Calculated properties

We ran hybrid DFT (HSE06) on In<sub>3</sub>GaPAs<sub>3</sub> in P3m1, trigonal (biaxially strained by +1.5% in the (0001) plane, cell otherwise fixed) and found that its calculated smallest direct gap is 0.443 eV.